Al4Sb3P (space group P-43m); PET-OMAD-S (machine-learned potential); highest zone-centre vibration of the computed cell 361.5 cm⁻¹; energy of mixing from AlSb and AlP in the F-43m structure 39.78 meV/atom
Zn2TeS (space group P-4m2); DFT-PBE; highest zone-centre vibration of the computed cell 256.0 cm⁻¹; energy of mixing from ZnTe and ZnS in the F-43m structure 63.96 meV/atom
Cs2CdHgCl6 (space group Fm-3m); PET-OMat-S (machine-learned potential); highest zone-centre vibration of the computed cell 254.9 cm⁻¹
RbKAl2F8 (space group Cmmm); DFT-PBEsol; highest zone-centre vibration of the computed cell 658.4 cm⁻¹
gallium nitride (space group R-3m); MACE-MPA-0 (machine-learned potential); highest zone-centre vibration of the computed cell 474.5 cm⁻¹
cadmium oxide (space group F-43m); AM05; highest zone-centre vibration of the computed cell 475.6 cm⁻¹
ZnCdSe2 (space group P-4m2); DFT-PBE; highest zone-centre vibration of the computed cell 187.8 cm⁻¹; energy of mixing from CdSe and ZnSe in the F-43m structure 13.50 meV/atom
CdMg2ZnTe4 (space group Pm); r2SCAN+D3(BJ); highest zone-centre vibration of the computed cell 263.9 cm⁻¹; energy of mixing from CdZn3Te4 and CdMg3Te4 in the Pm structure 10.57 meV/atom
WC-type tantalum carbide (space group P-6m2); PET-MAD-S 1.6 (machine-learned potential); highest zone-centre vibration of the computed cell 557.5 cm⁻¹
Ir4Pt2CoNiSi8 (space group Cm); SevenNet-l3i5 (machine-learned potential); highest zone-centre vibration of the computed cell 398.4 cm⁻¹; energy of mixing from Ir2PtNiSi4 and Ir2PtCoSi4 in the Pm structure -2.478 meV/atom
ZnCd3Se4 (space group P-43m); DFT-PBE; highest zone-centre vibration of the computed cell 181.3 cm⁻¹; energy of mixing from CdSe and ZnSe in the F-43m structure 8.441 meV/atom
GeSc2SeTe2S (space group Imm2); PET-OMAD-S (machine-learned potential); highest zone-centre vibration of the computed cell 260.3 cm⁻¹
La3ScGe4Si4 (space group C222); PET-OMAD-S (machine-learned potential); highest zone-centre vibration of the computed cell 415.7 cm⁻¹
half-Heusler lithium zinc arsenide; DFT-PBEsol; highest zone-centre vibration of the computed cell 372.8 cm⁻¹
Pt2GeSi (space group Pmn21); PET-MAD-S 1.6 (machine-learned potential); highest zone-centre vibration of the computed cell 373.1 cm⁻¹
Rb2SnBr2I4 (space group Imm2); SevenNet-0+D3(BJ) (machine-learned potential); highest zone-centre vibration of the computed cell 174.5 cm⁻¹
tin dioxide (space group P42/nmc); DFT-r2SCAN; highest zone-centre vibration of the computed cell 736.0 cm⁻¹
SrTe2O6 (space group Cmcm); DFT-PBEsol; highest zone-centre vibration of the computed cell 781.0 cm⁻¹
Hf2Zr2TiWN6 (space group C2); SevenNet-0 (machine-learned potential); highest zone-centre vibration of the computed cell 476.5 cm⁻¹; energy of mixing from HfZrTiN3 and HfZrWN3 in the Imm2 structure 3.712 meV/atom
Ag3PS3 (space group R3c); PET-OMat-S (machine-learned potential); highest zone-centre vibration of the computed cell 412.7 cm⁻¹
CdHgTe2 (space group P-4m2); DFT-PBE; highest zone-centre vibration of the computed cell 137.2 cm⁻¹; energy of mixing from HgTe and CdTe in the F-43m structure 3.091 meV/atom
TiGeO4 (space group Cmmm); DFT-PBEsol; highest zone-centre vibration of the computed cell 798.5 cm⁻¹
Cd3S2Te (space group I-4m2); DFT-r2SCAN; highest zone-centre vibration of the computed cell 275.3 cm⁻¹